| Formula | Symmetry | Method | Remark | Formation enthalpy [eV atom⁻¹] |
|---|---|---|---|---|
| Al2 In4 Sr3 | C2/m | SG4 | doubtful: it includes the strain energy of another functional's geometry | -0.35 |
| Pt1 S6 Sn1 Zr1 | P-31c | rev-vdW-DF2 | - | -0.82 |
| Nb1 Sn1 Ti2 | Cmcm | r2SCAN | - | -0.36 |
| CaZnSn | P63/mmc | HSE06 | - | -0.52 |
| Ge2 Pt2 Se1 Te1 | P2_1 | PET-OMat-S (machine-learned potential) | - | -0.48 |
| InGa3PSb3 | Pmm2 | PET-MAD-S 1.6 (machine-learned potential) | - | -0.23 |
| CaHgAs | C2/m | PBEsol+D3 | - | -0.87 |
| Nb1 O4 Sc1 | C2/c | BLYP | doubtful: it includes the strain energy of another functional's geometry | -3.21 |
| Au3 In2 Pd2 | C2/m | LDA | doubtful: it includes the strain energy of another functional's geometry | -0.32 |
| NbTi4N5 | I4/mmm | r2SCAN | - | -1.78 |
| C16H8S3 | P2_12_12_1 | r²SCAN+rVV10 | - | 0.03 |
| Co1 Ge2 | C2/m | RPA@r²SCAN | doubtful: it includes the strain energy of another functional's geometry | -0.01 |